Calculated properties

Compound & Case & Method & Remark & Quadrupole coupling C_Q of ⁷¹Ga [MHz] \\
\hline
a-InGaZnO$_{4}$ & Ga atom (bonded to 4 O; 3.60 Å from the defect) at an O vacancy (charge +2; the missing O was bonded to 1 Ga and 2 Zn; nearest metals Zn at 2.6 Å, Zn at 2.8 Å, Zn at 2.9 Å, Ga at 2.9 Å and Ga at 3.5 Å) & LAK on r²SCAN geometries & such values missed their lab check; a learned potential made the glass; the sign means little, as η is near 1 & 19.7 \\